First-principles data

NO adsorbed on Ru(10-11), lateral cell area: 0.93 nm²
functional: rev-vdW-DF2
remark: a forced packing, past saturation
coverage-averaged adsorption energy at 16.2/nm², per adsorbate, negative when stable: -2.11 eV